We ran r2SCAN+rVV10 on TiSi$_2$(001) [Fddd]/L12 VIr$_3$(111) and found that its work of interfacial separation is 5.13 J/m^2, its shortest interfacial contact distance is 2.45 Å and its contact potential difference V$_{CPD}$ is -1.67 eV.